Simulation summary

| Crystal | Symmetry | Case | Method | Remark | Result | experiment |
|---|---|---|---|---|---|---|
| hexagonal magnesium cobalt germanide (MgCo$_6$Ge$_6$) | P6/mmm | +1% (10-10) biaxial strain | DFT-LDA | - | density of states within about 0.4 eV of the Fermi level 0.665 states/eV per atom | - |
| tetragonal lead hafnate | P4mm | - | GGA-PBEsol | doubtful: it includes the strain energy of another functional's geometry | energy relative to the Pm-3m structure -27.94 meV/atom | - |
| orthorhombic hafnium vanadium oxide (HfVO$_4$) | Cmmm | at 2 GPa | GGA-PBEsol | - | density of states within about 0.2 eV of the Fermi level 0.576 states/eV per atom; spin polarisation near the Fermi level 99.99 %; largest spin moment on one atom 1.013 μB | - |
| Sn2ZrHfO6 | R3m | - | PBE0 | - | calculated band gap 4.37 eV | - |
| orthorhombic magnesium zinc oxide (Mg$_3$ZnO$_4$) | Cmmm | - | MACE-MPA-0 (machine-learned potential) | - | lowest optical phonon at the zone centre (negative if imaginary) 143.0 cm⁻¹ | - |
| HfWTi2O8 | Cmm2 | - | HSE | - | calculated band gap 0.00 eV | - |
| cubic La$_3$Tl intermetallic | Pm-3m | - | DFT-LDA | - | density of states within about 0.2 eV of the Fermi level 1.438 states/eV per atom; mean Fermi velocity 2.746 10⁵ m/s | - |
| rocksalt silver bromide | Fm-3m | +1% (111) biaxial strain, out-of-plane dimension fixed | GFN1-xTB (tight binding) | - | lowest optical phonon at the zone centre (negative if imaginary) 53.51 cm⁻¹ | - |
| trigonal BN$_2$Sc | P3m1 | - | PET-OMAD-S (machine-learned potential) | without LO-TO splitting | top optical phonon 1045 cm⁻¹ | - |
| NiSi | Fm-3m | - | r²SCAN | - | density of states at the Fermi level 0.589 states/eV per atom; mean Fermi velocity 8.215 10⁵ m/s; energy relative to the Pnma structure 595.5 meV/atom | - |
| rocksalt rubidium chloride | - | +3% (001) biaxial strain, out-of-plane dimension fixed | GGA-PBEsol | - | lowest optical phonon at the zone centre (negative if imaginary) 87.09 cm⁻¹; mean electronic relative permittivity 2.326 | unstrained RbCl (rock-salt, Fm-3m): electronic permittivity 2.19 (square of optical refractive index) |
| hexagonal cadmium selenide | - | shear strain of +0.75% between the [11-20] and [1-100] directions | DFT-LDA | - | calculated band gap 0.45 eV | unstrained CdSe (P63mc): band gap 1.8 eV (0 K) |